Computed values

Q: What does rev-vdW-DF2 give for Sr2Ca2As2O (Cmm2)?
A: The effective mass of electrons is 0.27 mₑ.

Task: estimate the GGA-PBE result for MgZn7O8 (Pm) (-1% uniaxial strain along [001]).
Answer: effective mass of electrons 0.18 mₑ